crystal & case & method & remark & result \\
\hline
surface reaction MoO(CH3)Cl2_ads → MoO(CH3)Cl_ads + Cl_ads on single-crystal Mo(110) & - & rev-vdW-DF2 & - & transition-state Mo–Cl bond length for the bond being broken 3.40 angstrom; transition-state imaginary-mode wavenumber with immobile slab atoms, sign dropped 63 1/cm; net adsorbate charge at the transition state from Bader analysis -1.65 e; ΔE_ZPE‡ for the forward reaction -0.02 eV \\
reaction MoOCl4* + Si* → MoOCl3* + SiCl* on Si-terminated tetragonal MoSi2(112) precovered with 16.9 Si per nm² & surface cell area 1.24 nm² & rev-vdW-DF2 & the layer has a lower arrangement that the search missed; the barrier may be too high, as the path starts above the reactants' lowest state; the surface itself rearranges; the layer rearranges into a lower form than its reference; the barrier may be too low, as DFT didn't follow the whole path; DFT didn't follow the whole path & transition-state Mo–Cl bond length for the bond being broken 2.48 angstrom; Cl-Si bond length in the transition state (forming bond) 3.57 angstrom; transition-state imaginary-mode wavenumber with immobile slab atoms, sign dropped 75 1/cm; net adsorbate charge at the transition state from Bader analysis -1.17 e; ΔE_ZPE‡ for the forward reaction -0.01 eV \\
dissociation step Mo(HCl)N(ad) → MoN(ad) + HCl(ad) on β-Mo2N(001) with mixed Mo/N termination & - & rev-vdW-DF2 & - & transition-state Mo–Cl bond length for the bond being broken 3.21 angstrom; transition-state imaginary-mode wavenumber with immobile slab atoms, sign dropped 71 1/cm; net adsorbate charge at the transition state from Bader analysis -0.60 e; ΔE_ZPE‡ for the forward reaction -0.02 eV \\